Computed values

With r²SCAN with HSE06 band edges, we obtain for N_{In} in zinc-blende InN (equilibrated with the crystal's decomposition phases) a defect formation energy at the valence band maximum (q = +2) of 4.90 eV, a defect formation energy at the valence band maximum (q = +1) of 5.35 eV and a defect formation energy at the valence band maximum (q = 0) of 5.81 eV.

With r²SCAN, we obtain for the Sc_{Hf}-Sr_{Hf} associate in HfZrO4 in Pc (alloy in an ordered configuration) (remark: the host may rearrange around Sc_Hf–Sr_Hf(+2); the host may rearrange around Sc_Hf–Sr_Hf(+1)) a (+2/+1) defect level above the top of the valence band of -0.22 eV.

With HSE, we obtain for the Sb_{Si}-Sb_{Si} associate in zinc-blende SiGe in F-43m (alloy in an ordered configuration) a binding energy E_b (energy cost of separating the pair) for (Sb_{Si}-Sb_{Si})^{+2} from Sb_{Si}^{+1} + Sb_{Si}^{+1} of -0.32 eV.

Calculations on Sc_{W} in ScWN3 in P21/m with DD-RSH-CAM yield a (+3/+2) defect level above the top of the valence band of 0.77 eV, a (+3/+2) defect level below the bottom of the conduction band of 2.13 eV, a (+2/+1) defect level above the top of the valence band of 1.52 eV, a (+2/+1) defect level below the bottom of the conduction band of 1.38 eV, a (+1/-1) defect level above the top of the valence band of 1.91 eV and a (+1/-1) defect level below the bottom of the conduction band of 0.99 eV.

Calculations on the In_{Hf}-Li_{i} associate in m-HfO2 with HSE yield a binding energy E_b (energy cost of separating the pair) for (In_{Hf}-Li_{i})^{+1} from In_{Hf}^{0} + Li_{i}^{+1} of 0.26 eV and a binding energy E_b (energy cost of separating the pair) for (In_{Hf}-Li_{i})^{0} from In_{Hf}^{-1} + Li_{i}^{+1} of 0.52 eV.

Calculations on Sb_{Ge} in CaGe2O5 in Pbam (Wyckoff site 4e at 0, 0, 0.25, growth conditions giving the lowest defect formation energy) with r²SCAN with HSE06 band edges (remark: further charges may be stable) yield a defect formation energy E^f for a mid-gap Fermi level of -0.08 eV.

Calculations on a (001)-oriented surface of BaFe2IrO6(O2) in P-1 (top layer O, then FeO and, on the other side, top layer O, then Ba) with r²SCAN yield an averaged surface energy E_surf of 0.78 J m⁻² and a tensile surface stress averaged over both faces and all in-plane directions of 0.1 N/m.

Calculations on TbHoO2Br2 in P4mm with r²SCAN+rVV10 (remark: 4f levels left out) yield a computed band gap of 4.8 eV.

Calculations on Pm_{Cu} in Cu2SiSe3 in Cc (Wyckoff position 4a at (0, 0.09, 0), chemical potentials most favourable to the defect) with r²SCAN with HSE06 band edges (remark: further charges may be stable) yield a defect formation energy at the valence band maximum (q = +2) of 1.81 eV, a defect formation energy at the valence band maximum (q = +1) of 2.80 eV and a defect formation energy at the valence band maximum (q = 0) of 3.44 eV.

With r²SCAN, we obtain for a (001)-oriented surface of monoclinic Nb12WO33 (top layer a half-occupied layer of O, then O and Nb) an outward displacement of the outermost O atoms relative to the slab centre of 0.20 Å.

With r²SCAN, we obtain for the (311) surface of Y2CuO4 in Cmce (ending in half a plane of O over 2 O and O) a surface energy σ of 1.1 J m⁻².

With r²SCAN+rVV10 with HSE06 band edges, we obtain for P_{Se} in CsGaSe3 in P21/c (Wyckoff site 4e at 0.05, 0.68, 0.86, growth conditions giving the lowest defect formation energy) a defect formation energy E^f for a mid-gap Fermi level of 1.30 eV.

Calculations on a (111)-oriented surface of Ba2Ta6O15(TeO3)2 in C2/m (top layer O, then O, Te, O, Ba and O) with r²SCAN yield an outward displacement of the outermost O atoms relative to the slab centre of -0.19 Å.

Calculations on a random alloy of (ScxIn1−x)2Si2O7 (x = 0.35) in C2/m with r²SCAN yield a ΔE_mix of 2.1 meV atom⁻¹, a ΔH_mix/[x(1 − x)] of 0.050 eV per shared site, a ρ of 4.45 g/cm3 and a relative volume deviation from Vegard's law of 0.1 %.

Calculations on the (11-20) surface of 6H-ZnSe in P63mc (ending in ZnSe over ZnSe, from the bulk band edges) with r²SCAN yield an E_vac − E_CBM of 4.0 eV. Experiment gives ZnSe (cubic, F-43m) an electron affinity of 4.09 eV.

Calculations on F on O's site next to F on O's site in anatase TiO2 in I41/amd with HSE yield a binding energy E_b (energy cost of separating the pair) for (F_{O}-F_{O})^{+2} from F_{O}^{+1} + F_{O}^{+1} of -0.06 eV.